Calculated properties

We ran PBE0 on CoGa3 (P42/mnm) and found that its Co spin moment is 0.00 μ_B.